## β-Si3N4(0001) with 6.0 NH2 and 6.0 NH per nm², band of the bend of NH bonded to two Si (3 modes per cell) at the reacting site before the step N-H* + Hf(OMe)4 → N-Hf(OMe)3* + MeOH, 1.5 nm² cell
r2SCAN+rVV10 results
remark: such values missed their lab check in r2SCAN+rVV10
harmonic wavenumber of the band's lowest mode: 1208 cm-1
harmonic wavenumber of the band's highest mode: 1229 cm-1
harmonic wavenumber (as seen by a field normal to the surface): 1226 cm-1
harmonic wavenumber (as seen by a field parallel to the surface): 1214 cm-1

## amorphous SiO2 with 4.1 Si-CH3 per nm², band of the rock of CH3 bonded to Si (mixed with the motion of the slab's own bonds; the higher in wavenumber of 2 such; 11 modes per cell), cell area 1.5 nm²
r2SCAN+rVV10 results
remark: such values missed their lab check in r2SCAN+rVV10; one small patch, and a learned potential made the glass; less sure, as it couples to atoms that were held
harmonic wavenumber of the band's lowest mode: 794 cm-1
harmonic wavenumber of the band's highest mode: 867 cm-1
harmonic wavenumber (as seen by a field normal to the surface): 839 cm-1
harmonic wavenumber (as seen by a field parallel to the surface): 813 cm-1

## (2×1) reconstruction of clean Si(001), band of the bend of SiH bonded to three Si (2 modes per cell) at the reacting site after the step Si2H6(g) → Si2H5* + H* (at the two atoms of one dimer (bare Si and bare Si)), cell area 2.4 nm²
r2SCAN+rVV10 results
remark: the product may have lower forms
harmonic wavenumber of the band's lowest mode: 614 cm-1
harmonic wavenumber of the band's highest mode: 621 cm-1

## Ge(110) with adsorbed H covering the rest of the surface, band of the bend of GeH bonded to three Ge (4 modes per cell) at the reacting site before the step GeH3* → GeH* + H2(g) (at two bonded surface atoms (Ge-GeH3 and Ge-H)), cell area 1.4 nm²
r2SCAN+rVV10 results
harmonic wavenumber of the band's lowest mode: 562 cm-1
harmonic wavenumber of the band's highest mode: 577 cm-1